First-principles data

[HSE06+SOC] In0.75Al0.25As0.875P0.125–InxGa1−xAs (x = 0.6875) heterointerface, (110) orientation, at the in-plane lattice constant of In0.6875Ga0.3125As: conduction band discontinuity ΔEc (positive if higher in In0.6875Ga0.3125As) = -0.339 eV, valence band discontinuity ΔEv (positive if higher in In0.75Al0.25As0.875P0.125) = -0.173 eV, computed energy gap of In0.75Al0.25As0.875P0.125 = 0.971 eV, computed energy gap of In0.6875Ga0.3125As = 0.459 eV
[a dielectric-dependent hybrid+SOC] β-(AlxIn1−x)2O3 (x = 0.75)–β-AlInxGa1−xO3 (x = 0.25) heterointerface, (010) orientation, at the in-plane lattice constant of β-AlIn0.25Ga0.75O3: conduction band discontinuity ΔEc (positive if higher in β-AlIn0.25Ga0.75O3) = -0.169 eV, computed energy gap of β-Al1.5In0.5O3 = 6.138 eV, computed energy gap of β-AlIn0.25Ga0.75O3 = 5.796 eV